First-principles data

cubic InAs in No. 216, (001) biaxial strain, ε∥ = -3%, ε⊥ = 0 by DFT-HSE06 → calculated band gap 0.75 eV; vs expt.: unstrained InAs (F-43m): band gap 0.35 eV (bulk)
CaBr2 in No. 164 by DFT-HSE06 → calculated band gap 5.73 eV
Ba2PbZrO6 in P4/mmm by vdW-DF → calculated band gap 1.42 eV
Li2NbSbO6 in No. 146 by DFT-r2SCAN → calculated band gap 3.37 eV
elpasolite (K2NaAlF6), +2% equibiaxial strain in (111) by DFT-PBEsol → calculated band gap 6.85 eV
CuInSe2 in P-4m2, +3% uniaxial strain along [001] by DFT-HSE06 → calculated band gap 0.57 eV; vs expt.: unstrained CuInSe2 (I-42d): band gap 1.03 eV
GaHfN2F in P-6m2 by MS2 → calculated band gap 1.62 eV
RuNiSi in No. 216, at the lattice parameters of CoNiSi by WC → calculated band gap 0.00 eV
ordered Cd0.8Hg0.2S0.4Te0.6 in No. 8, (100) biaxial strain, ε∥ = +2%, ε⊥ = 0 by DFT (LDA) → calculated band gap 0.00 eV
ordered Na0.5Li0.5IrO2 in No. 10, -2.4% equibiaxial strain in (010) by HSE06@PBE → calculated band gap 2.91 eV
ordered RuGe0.125Si0.875 in No. 8 by DFT (LDA) → calculated band gap 0.00 eV
ordered Mg0.25Cd0.25Zn0.5O in No. 156, -1.5% equibiaxial strain in (0001) by HSE06@PBE → calculated band gap 1.81 eV